Calculated properties

| Crystal | Space group | Method | Result |
|---|---|---|---|
| MgTi2Ir2CuAl2 | P-4m2 | DFT-r2SCAN | electrons per atom (filled shells, Ti 3d) 3.0; band centre from the Fermi level (filled shells, Ti 3d) -2.08 eV; electrons per atom (filled shells, Ir 5d) 8.1; band centre from the Fermi level (filled shells, Ir 5d) -3.21 eV; electrons per atom (filled shells, Cu 3d) 9.7; band centre from the Fermi level (filled shells, Cu 3d) -3.35 eV |
| Fe2CoAl | F-43m | DFT-r2SCAN | electrons per atom (filled shells, Fe 3d) 6.8; band centre from the Fermi level (filled shells, Fe 3d) -2.56 eV; electrons per atom (filled shells, Co 3d) 7.9; band centre from the Fermi level (filled shells, Co 3d) -2.33 eV; electrons per atom (filled shells, Al 3p) 2.7; band centre from the Fermi level (filled shells, Al 3p) -3.76 eV |
| yttrium manganese gallium sulfide (Y3MnGaS7) | P63 | DFT-r2SCAN | electrons per atom (filled shells, Y 4d) 1.7; electrons per atom (filled shells, Mn 3d) 5.3; band centre from the valence band top (filled shells, Mn 3d) -2.72 eV; electrons per atom (filled shells, Ga 4s) 0.9; band centre from the valence band top (filled shells, Ga 4s) -8.24 eV; electrons per atom (filled shells, Ga 4p) 1.7 |
| thallium copper protactinium selenide (TlCuPaSe3) | Cmcm | r²SCAN+rVV10 | electrons per atom (filled shells, Tl 6s) 1.9; band centre from the valence band top (filled shells, Tl 6s) -5.48 eV; electrons per atom (filled shells, Tl 6p) 0.9; electrons per atom (filled shells, Cu 3d) 9.7; band centre from the valence band top (filled shells, Cu 3d) -2.84 eV; electrons per atom (filled shells, Pa 6d) 2.5 |
| lanthanum gallium aluminum oxide (La2GaAlO6) | C2/m | DFT-r2SCAN | electrons per atom (filled shells, La 5d) 1.1; band centre from the valence band top (filled shells, La 5d) -2.39 eV; electrons per atom (filled shells, La 4f) 0.2; band centre from the valence band top (filled shells, La 4f) -1.54 eV; electrons per atom (filled shells, Ga 4s) 0.5; band centre from the valence band top (filled shells, Ga 4s) -6.14 eV |
| ZrCrAl6 intermetallic | P4/mmm | DFT-r2SCAN | electrons per atom (filled shells, Zr 4d) 3.6; band centre from the Fermi level (filled shells, Zr 4d) -2.06 eV; electrons per atom (filled shells, Cr 3d) 5.2; band centre from the Fermi level (filled shells, Cr 3d) -1.80 eV; electrons per atom (filled shells, Al 3p) 2.1; band centre from the Fermi level (filled shells, Al 3p) -3.67 eV |
| Ca2Au4Zn3In intermetallic | P-4m2 | DFT-r2SCAN | electrons per atom (filled shells, In 5p) 2.8; band centre from the Fermi level (filled shells, In 5p) -3.14 eV |
| Ca3(SO4)3·2H2O | C2 | DFT-r2SCAN | electrons per atom (filled shells, H 1s) 0.4; band centre from the valence band top (filled shells, H 1s) -6.15 eV; electrons per atom (filled shells, S 3p) 1.2; band centre from the valence band top (filled shells, S 3p) -5.94 eV; electrons per atom (filled shells, O 2p) 5.0; band centre from the valence band top (filled shells, O 2p) -2.70 eV |
| strontium lanthanum nitride (Sr3La2N4) | C2/m | DFT-r2SCAN | electrons per atom (filled shells, La 5d) 1.9; band centre from the Fermi level (filled shells, La 5d) -2.20 eV; electrons per atom (filled shells, La 4f) 0.2; band centre from the Fermi level (filled shells, La 4f) -1.15 eV; electrons per atom (filled shells, N 2p) 4.3; band centre from the Fermi level (filled shells, N 2p) -1.10 eV |
| K5OCl | C2/c | r²SCAN+rVV10 | electrons per atom (filled shells, K 3p) 5.9; band centre from the Fermi level (filled shells, K 3p) -15.64 eV; electrons per atom (filled shells, O 2p) 5.4; band centre from the Fermi level (filled shells, O 2p) -1.99 eV; electrons per atom (filled shells, Cl 3p) 5.8; band centre from the Fermi level (filled shells, Cl 3p) -5.36 eV |
| Sb2Br9 | P-3m1 | r²SCAN+rVV10 | electrons per atom (filled shells, Sb 5s) 1.5; band centre from the Fermi level (filled shells, Sb 5s) -9.81 eV; electrons per atom (filled shells, Sb 5p) 2.3; electrons per atom (filled shells, Br 4p) 5.3; band centre from the Fermi level (filled shells, Br 4p) -1.58 eV |
| La2Rh4CuSn3 intermetallic | P-4m2 | DFT-r2SCAN | electrons per atom (filled shells, Cu 3d) 9.7; band centre from the Fermi level (filled shells, Cu 3d) -2.59 eV; electrons per atom (filled shells, Sn 5s) 1.3; band centre from the Fermi level (filled shells, Sn 5s) -7.99 eV; electrons per atom (filled shells, Sn 5p) 2.6; band centre from the Fermi level (filled shells, Sn 5p) -3.10 eV |
| Eu2Fe2Ge2C | C2/m | DFT-r2SCAN | electrons per atom (filled shells, Eu 5d) 1.8; electrons per atom (filled shells, Eu 4f) 6.7; band centre from the Fermi level (filled shells, Eu 4f) -0.35 eV; electrons per atom (filled shells, Fe 3d) 6.7; band centre from the Fermi level (filled shells, Fe 3d) -2.64 eV; electrons per atom (filled shells, Ge 4s) 1.4 |
| C5H8Cl3GaN2 | C2/c | r²SCAN+rVV10 | electrons per atom (filled shells, N 2p) 3.1; band centre from the valence band top (filled shells, N 2p) -5.64 eV; electrons per atom (filled shells, H 1s) 0.7; band centre from the valence band top (filled shells, H 1s) -5.46 eV; electrons per atom (filled shells, Ga 4s) 0.8; band centre from the valence band top (filled shells, Ga 4s) -7.73 eV |
| BaNi3Au2 | P6/mmm | DFT-r2SCAN | electrons per atom (filled shells, Ba 5p) 6.0; band centre from the Fermi level (filled shells, Ba 5p) -13.22 eV; electrons per atom (filled shells, Ni 3d) 8.9; band centre from the Fermi level (filled shells, Ni 3d) -1.37 eV; electrons per atom (filled shells, Au 5d) 9.7; band centre from the Fermi level (filled shells, Au 5d) -4.92 eV |
| SrLaCrSnO6 | Pc | r²SCAN+U | electrons per atom (filled shells, Sn 5s) 0.6; band centre from the valence band top (filled shells, Sn 5s) -7.39 eV; electrons per atom (filled shells, Sn 5p) 0.9; band centre from the valence band top (filled shells, Sn 5p) -4.79 eV; electrons per atom (filled shells, O 2p) 5.0; band centre from the valence band top (filled shells, O 2p) -2.86 eV |